{"formula": "ScAl", "sg": "#221", "case": "vacancy-mediated migration of beryllium, occupying the Sc lattice site, associated with a missing Sc atom", "xc": "PBEsol on r²SCAN geometries", "remark": "not checked against measurements; may not be converged with the cell's size", "solute-vacancy binding energy (positive if they attract) [eV]": 0.19}